With HSE06 on r2SCAN geometries, we obtain for a Zn atom (bonded to 5 O; 2.93 Å from the defect) at interstitial H (charge -1; as a hydroxyl; nearest metals Zn at 2.1 Å, In at 2.4 Å, Zn at 2.5 Å, Zn at 2.6 Å and Zn at 2.9 Å) in amorphous indium gallium zinc oxide with an atomic ratio of In:Ga:Zn = 5:1:6 (remark: such values missed their lab check; a learned potential made the glass; the structure isn't a minimum in HSE06; it may ionize in a larger cell; metals trap two of the electrons, and in HSE06 such forms are almost never as stable as charge +1; includes a lasting rearrangement of the glass; the sign means little, as η is near 1) a ⁶⁷Zn NQCC (C_Q) of -17.7 MHz.

Calculations on tetrakis(dimethylamido)hafnium adsorbed on a full inhibitor layer of aniline (bound by aniline + OH* → C6H6N* + H2O; 2.7 per nm²) on amorphous MoO3 with an OH density of 4.1 nm⁻², as a model of native Mo oxide (1.46 nm² cell) with transition-state theory on optB88-vdW//r2SCAN+rVV10 (remark: not checked against measurements; one patch of a glass that a learned potential made; with estimated vibrations) yield an activation energy for molecular desorption from the Arrhenius equation at 250 °C of 1.90 eV, a log10 of the rate constant for non-dissociative desorption in s⁻¹ at 150 °C of -2.2, a log10 of the rate constant for non-dissociative desorption in s⁻¹ at 250 °C of 2.1 and a log10 of the rate constant for non-dissociative desorption in s⁻¹ at 350 °C of 5.1.

With B2GP-PLYP-D3(BJ)//ωB97X-D3(BJ), we obtain for the gas-phase dissociation SiH(NHMe) → SiH + NHMe (remark: not checked against measurements) a 0 K bond dissociation energy of 4.29 eV.

With LAK on r2SCAN geometries, we obtain for an O atom (neighbours Ga at 1.85 Å (which has 4 O), In at 2.12 Å (5 O), In at 2.15 Å (5 O); 3.6 Å from the defect) at an O vacancy (charge 0; the missing O was bonded to 3 In and 1 Ga; nearest metals Ga at 1.4 Å, In at 1.9 Å, In at 2.2 Å, In at 2.6 Å and Ga at 3.4 Å) in glassy InGaZnO4 (remark: such values missed their lab check; a learned potential made the glass) an oxygen-17 quadrupolar coupling C_Q of 4.13 MHz and an asymmetry parameter of the nuclear quadrupole interaction of 0.45.

Calculations on GaN (wurtzite), In content 33.3% of cation sites ((0001) film at +3% biaxial strain, one quasi-random Ga32In16N48 cell, lowest unconstrained path found for polarization reversal in 48 formula units) with LDA (remark: not checked against measurements) yield an energy barrier for polarization reversal of 96.0 meV per formula unit.

With HSE06+rVV10 on r2SCAN+rVV10 geometries, we obtain for a single Au atom on free-standing 1L 1H-MoS2 with one S vacancy in the upper face at ε = +6% (biaxial tension) (where it lands from above, in a periodic sheet of 80 atoms) a HOMO level, with the atom-side vacuum level as zero of -6.00 eV and a LUMO level, with the atom-side vacuum level as zero of -5.17 eV.

With transition-state theory on r2SCAN+rVV10, we obtain for the reaction [C2H3O2]* + MoF6 → F* + [C2H3O2]MoF5* at a full inhibitor layer of acetic acid (bound by AcOH + OH* → C2H3O2* + H2O; 5.4 per nm²), less one molecule per cell, on a-Al2O3 (7.2 OH/nm²) (1.11 nm² cell, gas at 10 Pa) (remark: not checked against measurements; from a constrained structure, not a true saddle; one patch of a glass that a learned potential made; the product can fall back, so it assumes a further step that takes 1 s; the reference layer relaxed to a lower form; the slab has a lower form; with estimated vibrations) a log10 of the net turnover frequency in s⁻¹ at 250 °C, neglecting competing reactions of -14.7, a log10 of the net turnover frequency in s⁻¹ at 400 °C, neglecting competing reactions of -14.3 and a log10 of the net turnover frequency in s⁻¹ at 550 °C, neglecting competing reactions of -14.0.

With optB88-vdW//rev-vdW-DF2, we obtain for MoOCl2* dissociation to MoCl2* and O* on the Mo/N termination of β-Mo2N(001) (remark: the same calculation in rev-vdW-DF2 missed its lab check) an Ea from the adsorbed reactant of 0.98 eV.

With r2SCAN on HSE06 geometries, we obtain for the C_i defect in monoclinic zirconium oxide (charge +1, spin 1/2, about C1 symmetry, nucleus: O with 1 C at 1.40 Å and 3 Zr at 2.18 to 2.35 Å, 1.4 Å from the atom with the most spin) (remark: this charge is never the stable one; in a test radical the isotropic part was over 25% off the all-electron value) a ¹⁷O A_iso of -21.7 MHz and an anisotropic part b of the ¹⁷O hyperfine interaction (A∥ = a_iso + 2b) of -13.8 MHz.

With HSE06, we obtain for an adatom of Ti on the Se face on free-standing monolayer WSSe (Janus 2H) (remark: the same atoms are lower as another defect; such sites, shapes and spins missed their lab check) a Ti height above the top atomic layer in charge state +1 of 1.82 angstrom, a Bader charge on Ti (q = +1) of 0.98 e, a total spin magnetisation (q = 0) of 4 μB, a nearest-neighbour Ti–Se distance in charge state 0 of 2.69 angstrom, a Ti height above the top atomic layer in charge state 0 of 1.94 angstrom and a Bader charge on Ti (q = 0) of 0.64 e.

With HISS, we obtain for an O vacancy with added F near the interface of amorphous Al2O3 on bixbyite In2O3(001) (0.0 Å into the bixbyite In2O3 from interface 1) (remark: one site in one model; not checked against measurements) a ΔEr (exothermic if negative) for passivation with F2 molecules as the atom source or sink, at εF = midgap of In2O3 (bixbyite) of -4.95 eV and a passivation reaction energy (negative if exothermic) from HF, releasing 1/2 H2 (Fermi level at mid-gap of bixbyite In2O3) of -1.91 eV.

Calculations on the W_B defect in c-boron nitride (neutral, 1 unpaired electron) with HSE06 (remark: from a small supercell, whose images affect the defect strongly; the force constants are rough) yield a W–N stretching force constant for the 2 nearest N neighbors of 32.6 eV/Å² and a W–N bond-stretching force constant k (3rd–4th closest N atoms) of 26.6 eV/Å².

With r2SCAN on r2SCAN+rVV10 geometries, we obtain for a Zn atom (bonded to 2 C, and to 2 O of the surface) of intact adsorbed ZnEt2 on clean monoclinic HfO2(-111) surface (coverage 0.76 per nm²) a ground-state partial charge on Zn from Bader analysis of 0.94 e, a Bader charge on core-ionised Zn, counting the hole's positive charge of 1.50 e and a ΔN_Bader of the adsorbate (core-hole state minus ground state, overestimates charge transfer) of 0.20.

With r2SCAN on HSE06 geometries, we obtain for a F_i-F_i pair in 4H-carborundum (4H polytype, charge -1, spin 1/2, about Cs symmetry, nucleus: Si with 4 C at 1.85 to 1.89 Å, 4.41 Å from the atom with the most spin) (remark: this charge is never the stable one) a N↑ − N↓ in the atom's Voronoi cell of 0.006 electrons.

With LDA, we obtain for monoclinic (P21/c) Hf0.5Zr0.5O2 with Ge on 6.25% of the cation sites (clamped to the polar phase's (111) plane at +2% biaxial strain, in its own lowest orientation, one quasi-random Hf15Zr15Ge2O64 cell) (remark: not checked against measurements) a total energy difference with respect to the Pca2_1 ferroelectric film of -4.3 meV per formula unit.

With PBEsol, we obtain for Al0.75Sc0.25N (wurtzite), Y content 16.7% of cation sites ((0001) film at -1% biaxial strain, one quasi-random Al28Sc12Y8N48 cell, uniform polarization reversal through the layered hexagonal structure) a Psp (half the switching charge along c) of 104.7 μC/cm2.